DFT results

| formula | symmetry | case | functional | remark | result |
|---|---|---|---|---|---|
| CdS<sub>3</sub>Zn<sub>2</sub> | R3 | +1% biaxial strain in the (0001) plane | GGA-PBE | - | (0001) out-of-plane strain -0.671 % |
| SnSe | - | sheet | GGA-PBEsol | doubtful: the k-points may have missed a band edge, or a crossing of bands | E<sub>vac</sub> − E<sub>CBM</sub> 3.48 eV |
| CuAg2TeS3I | Cm | - | PBE+D3 | - | average volume per atom 24.4 Å³ per atom |
| CdMg3Se2Te2 | Pm | - | HSE06@PBE | - | computed bandgap energy 1.99 eV |
| C15 ZrV2 | Fd-3m | - | MACE-MPA-0 (machine-learned potential) | without LO-TO splitting | highest-frequency Γ mode without LO–TO splitting 144 cm^-1 |
| NbMoCo6 | P-6m2 | - | PET-OMat-S (machine-learned potential) | - | K<sub>0</sub> 223 GPa |
| Ga<sub>2</sub>MnPt<sub>4</sub>Re | R-3m | at 1.5 GPa | GGA-PBEsol | doubtful: the cell may not be fully relaxed | average volume per atom 14.7 Å³ per atom |
| NbPtS<sub>4</sub> | P2/m | - | GGA-PBE | - | density of electronic states g(E) within roughly 0.2 eV on either side of the Fermi level 0.607 states/eV per atom |